a-InGaZnO4 (cooling rate 3 K/ps), Ga atom (bonded to 5 O at 1.88 to 2.08 Å), defect-free, quenched sample 1 by HSE06 on r²SCAN geometries (remark: such values missed their lab check; a learned potential made the glass) => C_Q (e²qQ/h) of ⁷¹Ga -9.2 MHz